- gaseous BF3(thf), name: trifluoro(tetrahydrofuran)boron: binary-encounter-Bethe (BEB) theory on G0W0 levels//ωB97X-D3(BJ) (remark: not checked against measurements) total ionization cross section at an incident electron energy of 15 eV 0.516 Å², total ionization cross section at an incident electron energy of 20 eV 3.23 Å², total ionization cross section at an incident electron energy of 30 eV 8.55 Å², total ionization cross section at an incident electron energy of 50 eV 13.9 Å², total ionization cross section at an incident electron energy of 70 eV 15.8 Å², total ionization cross section at an incident electron energy of 100 eV 16.3 Å²
- gaseous SbF3, name: antimony trifluoride: binary-encounter-Bethe (BEB) theory on G0W0 levels//ωB97X-D3(BJ) (remark: not checked against measurements) total ionization cross section at an incident electron energy of 15 eV 0.156 Å², total ionization cross section at an incident electron energy of 20 eV 1.33 Å², total ionization cross section at an incident electron energy of 30 eV 3.56 Å², total ionization cross section at an incident electron energy of 50 eV 5.82 Å², total ionization cross section at an incident electron energy of 70 eV 6.69 Å², total ionization cross section at an incident electron energy of 100 eV 7.02 Å²